- FeMg2BaH8 (0001) surface (space group P-3m1), H termination above Ba and, on the other side, 3 H termination above Mg: r2SCAN meta-GGA average surface formation energy 0.58 J/m^2, average tensile surface stress (τ_11 + τ_22)/2 0.8 N/m
- C36 Zn2Hf (10-10) surface, 2 Zn termination above Hf4Zn2 and, on the other side, Hf2Zn3 termination above 4 Zn: r2SCAN meta-GGA average surface formation energy 1.80 J/m^2, average tensile surface stress (τ_11 + τ_22)/2 1.5 N/m